According to GGA-PBE, A15 V3Pt (space group Pm-3n, #223) (uniaxial [001] strain of +3%) has a ρ_calc of 10.21 g/cc, an average nearest-neighbor distance of 2.469 Å, a smallest first-neighbour distance of vanadium of 2.362 Å, a first-shell V bond distance (max.) of 3.010 Å and a mean ε_trans of -0.671 %.
At the GGA-PBEsol level, AgCuO (space group Cmme, #67) (at p = 10 GPa) (remark: without LO-TO splitting) shows a highest optical phonon frequency at Γ of 655 cm^-1.